Compound & Space group & Theory & Result \\
\hline
EuYSi4N7 & P6_3mc, hexagonal & DFT (r2SCAN) & CBM effective mass 0.51 m_0 \\
TiTaNi3 & C2/m, monoclinic & DFT (r2SCAN) & mean atomic volume 13.1 A^3/atom \\
KAg2AlF6 & R-3, rhombohedral & DFT (r2SCAN) & Vzz at the Al nucleus 0.016 ×10²¹ V/m²; asymmetry parameter of the electric field gradient at Al 0.00; magnitude of CQ(Al) 0.056 MHz; highest NQR transition frequency for Al 0.017 MHz; Vzz at the F nucleus 6.04 ×10²¹ V/m²; asymmetry parameter of the electric field gradient at F 0.29 \\
K3Ce2AcSe6 & C2/m, monoclinic & r²SCAN+rVV10 & average partial charge on potassium by Bader partitioning 0.80 e; average partial charge on cerium by Bader partitioning 1.82 e; average partial charge on actinium by Bader partitioning 1.99 e; average partial charge on selenium by Bader partitioning -1.34 e \\
YTiPd6 & P4/mmm, tetragonal & DFT (r2SCAN) & ωp 3.72 eV; rms electron group velocity at EF 6.12 ×10⁵ m/s; ρ0λ product 23.4 ×10⁻¹⁶ Ω m²; smallest intraband plasma frequency 3.70 eV; Drude plasma energy (maximum over directions) 3.74 eV; ρ0λ along the best axis 22.8 ×10⁻¹⁶ Ω m² \\
Nd3Ni13B2 & P6/mmm, hexagonal & DFT (r2SCAN) & Vzz at the B nucleus -0.52 ×10²¹ V/m²; asymmetry parameter of the electric field gradient at B 0.00; magnitude of CQ(B) 0.506 MHz; highest NQR transition frequency for B 0.253 MHz \\
Sc6FeGa2 & P-62m & DFT (r2SCAN) & absorptive part ε2 of the interband dielectric function averaged from 800 to 2500 nm 35 \\
Sn2SbTe & I4_1/amd, tetragonal & r²SCAN+rVV10 & perceptual lightness L* 89; CIELAB a* 0.00; colour coordinate b* -3; chroma C* 3 \\
Hf4AuAlC2 & P-6m2, hexagonal & DFT (r2SCAN) & λ at the reflectance dip 460 nm; reflectance at the local minimum of the reflection spectrum 37 % \\
LuScO2I2 & C2/m, monoclinic & r²SCAN+rVV10 & mean atomic volume 23.4 A^3/atom \\
NbPd4Pt4 & I4/mmm & DFT (r2SCAN) & spectral reflectance R(λ) at 450 nm 68 %; spectral reflectance R(λ) at 550 nm 65 %; spectral reflectance R(λ) at 633 nm 63 %; spectral reflectance R(λ) at 650 nm 64 % \\
NaLi2CeBi2 & P-3m1 & r²SCAN+rVV10 & mean atomic volume 25.2 A^3/atom \\